Crystal, Theory, Remark, Thermochemical onset at 0 K [eV]
gas-phase dissociative electron attachment e⁻ + TiCpH3 → TiCpH2⁻ + H, PBE0-D3(BJ)//ωB97X-D3(BJ), not checked against measurements, 1.29
gas-phase dissociative ionization e⁻ + W(tBu)Cl5 → WCl5⁺ + tBu + 2 e⁻, r2SCAN-D4//ωB97X-D3(BJ), not checked against measurements, 8.85